We ran DFT (r2SCAN) on Cr9C7N2 in P-6m2 and found that its E_f is -0.09 eV/atom.
We ran DFT (r2SCAN) on AgPt3O6 in Cmmm, No. 65 and found that its E_f is -0.58 eV/atom.
When Tb2Sc3S7 in C2/m, No. 12 is calculated with DFT (r2SCAN), the E_f is -2.31 eV/atom.
When Y5Th3B20 in P1, No. 1 is calculated with DFT (r2SCAN), the E_f is -0.63 eV/atom.
When LiPo4Te3 in Pbam, No. 55 (no spin) is calculated with r2SCAN+rVV10, the E_f is -0.21 eV/atom.
We ran DFT (r2SCAN) on MgGa6SiO12 in R-3, No. 148 and found that its E_f is -2.22 eV/atom.
When HgInSbTe in P3m1, No. 156 is calculated with DFT (r2SCAN), the E_f is -0.23 eV/atom.
We ran DFT (r2SCAN) on CuGa2 in Fm-3m, No. 225 and found that its E_f is -0.10 eV/atom.
We ran DFT (r2SCAN) on CaIrO3 in Cmcm and found that its E_f is -1.90 eV/atom.
We ran r2SCAN+rVV10 on Ga3AsSe3 in R3m, No. 160 and found that its E_f is -0.60 eV/atom.
We ran rev-vdW-DF2 on Bi2PTeI in R3m, No. 160 and found that its E_f is -0.16 eV/atom.
We ran r2SCAN+rVV10 on GeTe2 in I-42d, No. 122 and found that its E_f is -0.02 eV/atom.